Computed values

Crystal & System & Functional & Remark & Valence band maximum below the vacuum level [eV] \\
\hline
BiLiBr4 & isolated sheet, under an in-plane biaxial strain of +1% & DFT (PBE) & - & 7.07 \\
MoSe2 & sheet, +2.4% uniaxial strain in its plane, at right angles to a shortest lattice vector, other dimensions held & rSCAN & - & 5.66 \\
GeBi2Te4 & isolated sheet, under an in-plane biaxial strain of -0.5% & DFT (PBEsol) & doubtful & 4.59 \\
BiSbS3 & isolated sheet, under an in-plane biaxial strain of +0.8% & DFT (PBEsol) & doubtful & 6.08 \\
HfZrSnS6 & sheet, +2.4% biaxial strain in its plane & DFT (r2SCAN) & - & 7.15 \\
Mo2SSe3 & sheet, +1.5% uniaxial strain along a shortest lattice vector & DFT (PBEsol) & doubtful & 5.36 \\
ZnSnSe2 & isolated sheet & DFT-LDA & doubtful & 5.43 \\
In6TeS5 & isolated sheet, -0.75% uniaxial strain along the shortest lattice vector & DFT (PBEsol) & doubtful & 6.32 \\
CPH6F & isolated sheet & TPSS & doubtful & 6.68 \\
As4P3I3 & isolated sheet, under an in-plane biaxial strain of +1% & HSE06@PBE & doubtful & 5.63 \\
germanium selenide & isolated sheet, +3% uniaxial strain along the shortest lattice vector, other dimensions fixed & revTPSS & - & 4.61 \\
Sb2SeTe2 & sheet, -0.8% biaxial strain in its plane & DFT-LDA & doubtful & 5.00 \\
Sn2SSe & sheet & DFT (PBEsol) & - & 4.51 \\
SnI2 & sheet, on the lattice of PbI2 & hybrid DFT (HSE06) & - & 6.35 \\
W2Te3S & isolated sheet & PW91 & doubtful & 4.65 \\
Ga5In3Se8 & isolated sheet, under an in-plane biaxial strain of +2% & DFT (PBE) & - & 5.70 \\
MoWO4 & isolated sheet & DFT (PBE) & - & 6.50 \\
tungsten disulfide & isolated sheet, in-plane uniaxial ε = +2%, ⊥ shortest lattice translation, other dimensions kept constant & HSE06@PBE & - & 5.92 \\
Ga4Se3S & sheet & HSE06@PBE & doubtful & 6.39 \\
GeBiInSe4 & isolated sheet & HSEsol & doubtful & 6.11 \\
Sn2TiZrS8 & isolated sheet, under an in-plane biaxial strain of +2% & optB88-vdW & - & 7.00 \\
In2SeS & isolated sheet & DFT-LDA & doubtful & 6.46 \\
GaInSe2 & isolated sheet, under an in-plane biaxial strain of +3% & DFT (PBEsol) & - & 5.75 \\
indium monosulfide & isolated sheet, in the unit cell of InSe & HSE06@PBE & - & 6.62 \\